Computed values

Crystal	Space group	Case	Method	Remark	Result
4H-SiC:B (P63mc, [B] = 3.0×10²¹ cm⁻³, 6.25% of C sites)	-	periodic neutral impurity centers of 3m symmetry, pseudo-cubic site with a first shell of 4 Si, pristine r2SCAN lattice vectors, non-SOC calculation	LAK on r2SCAN geometries	not checked against measurements; another form is close in energy, and other methods may prefer it; its carriers are neither clearly free nor bound; the valence band edge is ill-defined	energy of the lowest minority-spin VBM-derived level relative to the undoped VBM -0.225 eV; spectral weight of the lowest sublevel of the split VB edge for minority spin 51 %; doping-induced valence-band-edge shift ΔE_v for the second-lowest split component (minority spin) 0.911 eV; VBM spectral weight in the second lowest of its split levels (minority spin) 43 %
amorphous SiOCN with 11% H (modelled as Si40O40N18C10H14)	-	one HCl molecule, at one cell's bottleneck, in a ring of 9 Si, 2 C, 4 N and 3 O atoms, centred 1.8 Å from the nearest atom of the undisturbed glass, closest contact H to H 1.91 Å	r2SCAN+rVV10	not checked against measurements; the glass is a bond-switching model; for the intact gas, which may also react with the glass	permeation energy barrier ΔE_perm (top of the easiest pathway through the glass, with the free gas as zero) 1.06 eV; E_TS − E_min for diffusion (TS: highest point of the easiest path through the glass, min: lowest-energy site) 1.62 eV; zero-point vibrational energy correction to the permeation barrier height 0.07 eV
reaction [Si(OH)4] + H4SiO4 ⇌ [Si(H3SiO4)(OH)3] + H2O in aqueous solution	-	ligand, in any protonation state: silicate	ωB97M-V/C-PCM//B3LYP-D4 with no outer waters	not checked against measurements, and ωB97M-V/SMD's mean absolute error on binding constants is 8.1 log units	log K at 25 °C 0.7
excess Al atom in non-crystalline Si4O5N2	-	q = 0, ensemble mean over amorphous models, lowest-energy site in each	PBEsol on r2SCAN geometries	not checked against measurements; a learned potential made the glass; charge or spin leaves the guest in some cells	dissolution energy relative to bulk Al 0.44 eV; solution energy relative to a free Al atom -3.37 eV
amorphous SiO2 with 4.1 F per nm²	-	band of the symmetric Si-F stretch of F bonded to Si (one mode per cell), 1.5 nm² cell	rev-vdW-DF2	such values missed their lab check in r2SCAN+rVV10; one small patch, and a learned potential made the glass	band position (harmonic approximation) 874 cm^-1
rhombohedral Y2Zn17	R-3m	r²SCAN geometry	r2SCAN + spin-orbit coupling + Boltzmann transport with a constant relaxation time	the same calculation in r2SCAN missed its lab check on Hall coefficients for a constant mean free path; the mean Hall coefficient's sign depends on the scattering that is assumed; may not be converged	ordinary Hall coefficient R_0 at 295 K in a weak field parallel to a (negative for electron-like carriers) -1.37 ×10⁻¹⁰ m³/C; low-field ordinary Hall coefficient R_H at 295 K for B ∥ c 0.815 ×10⁻¹⁰ m³/C; ordinary ⟨R_H⟩ (295 K, B → 0, orientation average) -0.639 ×10⁻¹⁰ m³/C
second transition state (TS2) on the pathway in which HF2⁻ attacks GeH(GeH3)2-SiH3 (a cluster representing SiGe) in water and breaks its Ge–Si bond	-	3 further explicit waters, etchant at 1 mol/L, direct path with no adduct; at this point: Ge-O forms and 2 H transfers	B3LYP-D4/C-PCM	-	Ge(central)–Si(leaving) bond length 4.652 Å; magnitude of the imaginary vibrational frequency 513 cm^-1; r(Ge–O, forming) 2.723 Å; bond angle between the attacking and departing groups 40 deg
amorphous WO3 surface bearing 4.1 OH groups per square nanometer, a model of the native oxide on W metal	-	ethanol adsorbed, 1.46 nm² surface unit cell, gas-phase pressure of 10 Pa	transition-state theory on ωB97M-V//r2SCAN+rVV10	not checked against measurements; one patch of a glass that a learned potential made	log10 of the equilibrium site occupancy (fraction of sites) by the intact molecule at 250 °C, neglecting reactions -6.0
[In(H3SiO4)2(H2O)4]+ in water	-	octahedral, singlet, ligand bound by 2 O, protonated at O ×6; ligand, in any protonation state: silicate	ωB97M-V/SMD//B3LYP-D4 with 12 explicit outer waters	-	net IAO charge on the outer-sphere waters 0.55 e
gas-phase reaction e + (ZnCl2)2 → ZnCl2 + ZnCl2⁻ (dissociative attachment)	-	-	PBE0-D3(BJ)//ωB97X-D3(BJ)	not checked against measurements	0 K thermochemical limit for the reaction -0.22 eV
low-density non-crystalline InGaZnO4 (mass density 5.53 g/cm³)	-	In atom (bonded to 6 O; 3.00 Å from the defect) at interstitial H (charge +1; as a hydroxyl; nearest metals Ga at 2.3 Å, Ga at 2.3 Å, Zn at 2.5 Å, In at 2.9 Å and In at 3.0 Å)	HSE06 on r2SCAN geometries	such values missed their lab check, which had only other elements; a learned potential made the glass; includes a lasting rearrangement of the glass; the sign means little, as η is near 1	C_Q (e²qQ/h) of ¹¹⁵In 109 MHz
*AlBrCl3 → *AlCl3 + *Br on the Al/Sc-terminated Al3Sc(111) facet	-	-	rev-vdW-DF2	this method missed its lab check	activation barrier relative to the adsorbed reactant 0.19 eV
O-deficient, La-doped monoclinic Hf0.5Zr0.5O2 (P21/c), 6.25% of cation sites holding La and 1.56% of O sites empty for charge neutrality	-	Hf15Zr15La2O63 SQS supercell, one configuration, matched to the polar phase's (001) plane at 0% biaxial strain, own lowest-energy orientation	DFT-LDA	not checked against measurements	computed electronic band gap (counting any defect levels) 3.49 eV
Mo(110), with half a layer of O in threefold hollows (2×1)	-	one impact of a neutral 25 eV Ar atom, incident along the normal, aimed at a point 0.1 Å from the highest Mo atom, on a line that passes 1.77 Å from O 1.1 Å above the top and 1.78 Å from O 1.1 Å above the top, slab at 0 K, depths below the host's highest atom, negative above it	r2SCAN molecular dynamics	one trajectory, not a mean	rise in potential energy 41.1 fs into the simulation 5.10 eV; rise in potential energy 51.9 fs into the simulation 8.31 eV; rise in potential energy 62.2 fs into the simulation 9.78 eV; rise in potential energy 72.6 fs into the simulation 8.57 eV; rise in potential energy 93.2 fs into the simulation 11.48 eV; rise in potential energy 103.5 fs into the simulation 11.53 eV
hydroxylated monoclinic HfO2(-111), with 2.3 terminal OH and 2.3 bridging OH per nm²	-	surface O atom (bonded to 2 Hf, and to Hf of the adsorbate; 0.7 Å below the adsorbate-free surface's top heavy atom) beside the adsorbed product of the step O-H* + O-HfBr3* → (O)2HfBr2* + HBr (earlier: HfBr4 binds at O-H and loses Br as HBr), coverage 0.76 per nm²	HSE06 ΔSCF on r2SCAN+rVV10 geometries	its lab check passed, but had no case like this; the product may have lower forms	O 1s core-level binding energy (CLBE, from the surface's pre-adsorption vacuum level, aligned to one measured peak) 535.26 eV; O 1s binding energy shift relative to the substrate peak 0.06 eV
tetragonal HfO2:Gd,Nb (P42/nmc, 12.5% Gd and 12.5% Nb relative to all cations)	-	fully relaxed, single Hf24Gd4Nb4O64 SQS	r2SCAN+rVV10	this method missed its lab check	energy relative to the polar orthorhombic Pca2_1 phase -1.6 meV per formula unit